Formula & Case & Functional & Remark & Result \\
\hline
all-amorphous Hf0.5Zr0.5O2/SiO2 layer stack & int. 2 & TASK & one small model of the interface; the same calculation in HSE06 missed its lab check & VB offset (positive when the VBM of a-Hf0.5Zr0.5O2 lies above that of a-SiO2) 0.49 eV; E_CBM(a-SiO2) − E_CBM(a-Hf0.5Zr0.5O2) 3.01 eV \\
Al(MeCp) adsorbed on Al/Sc-terminated Al3Sc(111) & - & optB88-vdW//rev-vdW-DF2 & the same calculation in rev-vdW-DF2 missed its lab check & E_ads (negative if bound) -1.82 eV; formation energy, ΔE_form, using solid Al, CH4 gas and H2 gas as references 5.28 eV \\